Crystal, System, Theory, Remark, Isotropic ²⁷Al hyperfine coupling a [MHz], Axial ²⁷Al hyperfine coupling b (A∥ = a + 2b) [MHz]
AlN, "vacancy–B defect pair (VN–BAl), charge +2, spin 1/2, about Cs symmetry, nucleus: Al with 4 N at 1.88 to 1.98 Å, 3.09 Å from the atom with the most spin", DD-PBE0 on HSE06 geometries, the isotropic part lacks core polarization, 6.90, 0.35